With HSE06, we obtain for an atomically thin sheet of NbFeS5 (space group No. 11) (number of layers: 2) (remark: doubtful: the cells may be in different spin or electronic states, so their differences needn't come from the stated change) a workfunction of 5.04 eV.
Calculations on the (100) facet of Ir3Zn (space group No. 139) (9.6 Å slab) with r2SCAN yield a workfunction of 5.35 eV.
Calculations on a neutral germanium monovacancy in a sheet of AlGeTe3 (supercell size: 40 atoms) with LDA (remark: doubtful) yield a workfunction of 5.63 eV.
With HSE06, we obtain for the (100) facet of In10Sn4Bi (space group No. 87) (11.2 Å slab) a workfunction of 4.10 eV.
Calculations on a (110) thin film of CaLaS2 (parent-cubic {100} orientation, with a thickness of about 12 Å) with HSE06 yield a workfunction of 1.75 eV.
With HSE06, we obtain for the (11-20) facet of Sc4InGaN2 (space group No. 187) (8.0 Å slab) a workfunction of 2.92 eV.
Calculations on the (001) facet of CuPtSb (space group No. 64) (9.7 Å slab) with PBEsol yield a workfunction of 4.73 eV.
With HSE12s+SOC, we obtain for the (100) surface of BaAu2GaGe (space group P4/nmm) (9.2 Å film) a workfunction of 3.68 eV.
Calculations on a (001) thin film of NiCuTe (film thickness ~12 Å, plane indexed on the ordered lattice, Fe replacing the outermost Cu atoms) with MS-PBEl yield a workfunction of 3.98 eV.
Calculations on a (10-10) thin film of SrLaIn (roughly 10 angstroms thick) with PBEsol yield a workfunction of 3.24 eV.
With r²SCAN+D3(BJ)-ATM+SOC, we obtain for the (11-20) facet of AuCu5Sn6 (space group No. 148) (3.6 Å slab) a workfunction of 4.45 eV.
Calculations on a (100) thin film of Pt5Ag6 (≈9-Å-thick layer, film plane {211} in the underlying cubic frame, outermost Pt exchanged for Ni) with r2SCAN (remark: doubtful) yield a workfunction of 4.46 eV.